Compound  System  Method  Remark  Result
Cl-covered Si(001)-2×1  reaction GeH2(g) + Cl* → GeH2Cl* (insertion in a surface bond) at a surface Ge atom next to Si, 2.36 nm² surface cell  RPBE//r2SCAN+rVV10  not checked against measurements  reactant adsorption energy (negative if bound) 0.17 eV; energy change on going from the separated reactants to the product -1.23 eV
Si(111) with one F bonded to every outermost Si atom  etch step (*Si)3Si• + Br2(g) → (*Si)3SiBr + Br(g) (the dangling bond taking Br from Br2), 1.15 nm² surface cell  HSE06-D3(BJ)//r2SCAN+rVV10 with a ωB97M-V cluster correction  not checked against measurements; without the halogen atom's spin-orbit coupling  reactant adsorption energy before reaction (negative means binding) -0.44 eV; ΔE (separated reactants → separated products) -1.63 eV; ΔE from separated reactants to adsorbed products, prior to desorption -1.70 eV
bilayer-stepped 4H-SiC(0001), otherwise H-saturated  reaction SiHCl3(g) → SiHCl2* + Cl* (dissociative adsorption; SiHCl2 goes to the C atom and Cl to the Si atom) at an atom of a step's edge and a top atom bonded to it (bare C and bare Si), 2.62 nm² surface cell  RPBE//r2SCAN+rVV10  not checked against measurements  reactant adsorption energy (negative if bound) 0.17 eV; energy change on going from the separated reactants to the product -1.23 eV
α-cristobalite SiO2(101) surface with a single-silanol density of 4.9 nm⁻²  reaction Sn-O-H* + HfCl4 → Sn-O-HfCl3* + HCl (next cycle's ligand exchange; following O-H* + SnCl4 → O-SnCl3* + HCl and then O-SnCl3* + H2O → O-SnCl2(OH)* + HCl and then O-SnCl2(OH)* + H2O → O-SnCl(OH)2* + HCl and then O-SnCl(OH)2* + H2O → O-Sn(OH)3* + HCl; the grafted Sn is bonded to one O and one OH of the surface), 1.63 nm² surface cell  ωB97M-V//r2SCAN+rVV10  not checked against measurements  reactant adsorption energy (negative if bound) -1.87 eV; energy of the separated products relative to the separated reactants -0.43 eV; overall reaction energy at the best site found, separated reactants to separated products -0.69 eV; energy of the adsorbed products relative to the separated reactants, before desorption -0.88 eV; product desorption energy 0.44 eV
hydroxylated rutile SnO2(110) with 4.7 terminal OH and 4.7 bridging OH per nm²  reaction O-H* + InEt3 → O-InEt2* + C2H6 (first ligand exchange), 1.29 nm² surface cell  rev-vdW-DF2//r2SCAN+rVV10  not checked against measurements; other bonds change too; sensitive to the slab's thickness  reactant adsorption energy (negative if bound) -0.71 eV; energy of the separated products relative to the separated reactants -1.90 eV; energy of the adsorbed products relative to the separated reactants, before desorption -2.13 eV; product desorption energy 0.22 eV
bare MgO(100)  etch step SF4(g) → F (on 1 Mg) + SF3 (on 2 Mg and 1 O) (SF4 breaking its S-F bond), 1.41 nm² cell  rev-vdW-DF2//r2SCAN+rVV10  not checked against measurements; the path starts from an adduct  E_ads of the reactant (negative if bound) -1.29 eV
pristine monoclinic ZrO2(-111)  ligand transfer O* + NbCl5 → O-NbCl4* + Cl*, which hands Cl to a top Zr atom (originally bonded to 6 O), 1.33 nm² surface cell  r2SCAN+rVV10  not checked against measurements  reactant adsorption energy before reaction (negative means binding) -3.36 eV; energy change from the separated reactants to the product -3.64 eV
otherwise H-covered Ge(001)-2×1  reaction SiH3Cl(g) → SiH3* + Cl* (dissociative adsorption) at the two atoms of one dimer (bare Ge and bare Ge), 2.56 nm² cell  rev-vdW-DF2//r2SCAN+rVV10  not checked against measurements  reactant adsorption energy (negative if bound) -0.36 eV; energy change on going from the separated reactants to the product -1.30 eV
hydroxylated β-Ga2O3(010), with 5.8 terminal OH and 5.8 bridging OH per nm²  reaction O-H* + InCl3 → O-InCl2* + HCl (first ligand exchange), 1.37 nm² cell  RPBE//r2SCAN+rVV10  not checked against measurements  reactant adsorption energy (negative if bound) -0.09 eV; energy of the separated products relative to the separated reactants 0.73 eV; overall reaction energy at the best site found, separated reactants to separated products -0.43 eV
AlN(10-10) surface passivated with one fluorine atom on every top-layer aluminum and one hydrogen atom on every top-layer nitrogen  etch step *AlF + *NH + HCl(g) → *AlF-Cl + *NH-H (HCl splitting its H-Cl bond over AlF and NH), 0.93 nm² surface cell  rev-vdW-DF2//r2SCAN+rVV10  not checked against measurements  E_ads of the reactant (negative if bound) -0.37 eV; E_rxn (product minus isolated reactants) 1.64 eV
β-phase Si3N4(0001) with mixed surface termination, 6.0 NH2 plus 6.0 NH per nm²  etch step (*N)2(*NH)Si(NH2) + HF(g) → (*N)2SiF(NH2)···*NH2 (HF adding across the Si-N back bond (to *NH), with a neighbouring group of the surface as the proton's relay), 1.50 nm² surface cell  r2SCAN+rVV10  not checked against measurements  reactant adsorption energy before reaction (negative means binding) -0.80 eV; energy change from the separated reactants to the product 0.22 eV
hydroxylated α-Al2O3(0001), with 5.1 terminal OH and 5.1 bridging OH per nm²  reaction O-H* + HfCl4 → O-HfCl3* + HCl (first ligand exchange), 1.37 nm² supercell  rev-vdW-DF2//r2SCAN+rVV10  not checked against measurements; includes a rearrangement of the surface; other bonds change too  E_ads before reaction (negative = bound) -1.83 eV
amorphous InGaZnO4 with 6.9 OH per nm²  reaction O-Si(OEt)3* + H2O → O-Si(OH)(OEt)2* + EtOH (co-reactant's ligand exchange; following O-H* + Si(OEt)4 → O-Si(OEt)3* + EtOH; the grafted Si is bonded to one O of the surface), 1.16 nm² cell  r2SCAN+rVV10  not checked against measurements; one patch of a glass that a learned potential made  reactant adsorption energy (negative if bound) -1.02 eV; energy of the separated products relative to the separated reactants 0.21 eV; overall reaction energy at the best site found, separated reactants to separated products 0.08 eV; energy of the adsorbed products relative to the separated reactants, before desorption -0.56 eV; product desorption energy 0.77 eV
bare (-111) surface of monoclinic HfO2  reaction HfCl4 → HfCl3* + Cl* (dissociative adsorption), 1.31 nm² surface cell  RPBE//r2SCAN+rVV10  not checked against measurements  reactant adsorption energy (negative if bound) -1.02 eV; energy change on going from the separated reactants to the product -0.88 eV
mixed-dimer (2×4) reconstruction of clean InP(001)  reaction H2S(g) → SH* + H* (dissociative adsorption; SH goes to the In atom and H to the P atom) at the two atoms of one dimer (bare In and bare P), 2.77 nm² surface cell  HSE06-D3(BJ)//r2SCAN+rVV10  not checked against measurements  reactant adsorption energy (negative if bound) -0.58 eV; energy change on going from the separated reactants to the product -1.20 eV